First-principles data

According to rev-vdW-DF2//r²SCAN+rVV10, the reaction GaCl3 → GaCl2* + Cl* at a full inhibitor layer of aniline (bound by aniline + OH* → C6H6N* + H2O; 4.2 per nm²) on non-crystalline HfO₂ with 6.7 surface OH groups per square nanometer (1.19 nm² surface unit cell) (remark: not checked against measurements; from a constrained structure, not a true saddle; one patch of a glass that a learned potential made; the constraint may raise the top) has a transition-state energy (relative to the separated reactants) of 0.26 eV, an activation barrier (from the adsorbed state) of 1.22 eV and a shift of the transition-state energy by the inhibitor (inhibited less uninhibited surface, each at its best site) of 1.62 eV. According to transition-state theory on r²SCAN+rVV10, H2 adsorbed on amorphous WO3 with 4.1 OH per nm² (a model of tungsten's native oxide), carrying the product of Mo(C6H6)2 → Mo(C6H6)* + C6H6 (1.46 nm² supercell, gas pressure 10 Pa) (remark: not checked against measurements; one patch of a glass that a learned potential made; the precursor's own reaction is doubtful) has a log10 of the equilibrium fractional coverage by the intact molecule, ignoring reactions (250 °C) of -7.9. At the transition-state theory on optB88-vdW//r²SCAN+rVV10 level, the reaction [C2F3O2]* + Ru(tmm)(CO)3 → [C2F3O2]Ru(tmm)(CO)2* + CO (Ru(tmm)(CO)3 = tricarbonyl(trimethylenemethane)ruthenium) at a full inhibitor layer of CF3COOH (bound by CF3COOH → C2O2F3* + ½ H2; 6.1 per nm²) on clean (111) facet of Cu (1.48 nm² supercell, gas pressure 10 Pa) (remark: not checked against measurements; with estimated vibrations) shows a log10 of the rate constant of desorption of the gaseous product in s⁻¹ (250 °C) of 12.6. At the rev-vdW-DF2//r²SCAN+rVV10 level, the reaction MoO2Cl2 → MoO2Cl* + Cl* at a full inhibitor layer of 1,2-ethanedithiol (bound by ethanedithiol → C2H5S2* + ½ H2; 3.4 per nm²), less one molecule per cell, on TiN (100), bare (1.78 nm² surface unit cell) (remark: not checked against measurements; other bonds change too; the reference layer relaxed to a lower form) shows a reaction energy (from the separated reactants to the adsorbed products) of -3.07 eV. At the transition-state theory on r²SCAN+rVV10 level, the reaction Cl* + Hf(MeCp)2Me(OMe) → Me* + Hf(MeCp)2Cl(OMe) (Hf(MeCp)2Me(OMe) = methoxo(methyl)bis(methylcyclopentadienyl)hafnium) on α-cristobalite SiO2(101) with 4.9 Cl per nm² (1.63 nm² cell, gas at 10 Pa) (remark: this method missed its lab check on sticking probabilities; a higher saddle may lie on the way; with estimated vibrations) shows a log10 of the net rate per site in s⁻¹, ignoring competing reactions (150 °C) of -12.0, a log10 of the net rate per site in s⁻¹, ignoring competing reactions (250 °C) of -10.7, a log10 of the net rate per site in s⁻¹, ignoring competing reactions (350 °C) of -9.7 and a log10 of the net rate per site in s⁻¹, ignoring competing reactions (450 °C) of -9.1. At the transition-state theory on optB88-vdW//r²SCAN+rVV10 level, the reaction Hf(MeCp)2Me2 → C14H19Hf* + H* (by C-H scission; Hf(MeCp)2Me2 = dimethylbis(methylcyclopentadienyl)hafnium) at a full inhibitor layer of acetic acid (bound by AcOH → C2H3O2* + ½ H2; 7.4 per nm²), less one molecule per cell, on clean (110) facet of W (1.48 nm² supercell, gas pressure 10 Pa) (remark: not checked against measurements; a product has no bond to the surface, and might desorb; with estimated vibrations) shows a log10 of the reverse rate constant in s⁻¹ (250 °C) of -0.7. At the rev-vdW-DF2//r²SCAN+rVV10 level, the reaction C6H17N2Si* → CH2* + C5H15N2Si* at a full inhibitor layer of bis(dimethylamino)dimethylsilane (bound by SiMe2(NMe2)2 → SiC6H17N2* + ½ H2; 1.9 per nm²) on bare Ru(0001) (1.57 nm² cell) (remark: r2SCAN+rVV10 missed its lab check on layers' densities and losses; the products may lie far above their lowest places) shows a reaction energy (to the adsorbed products) of -0.31 eV.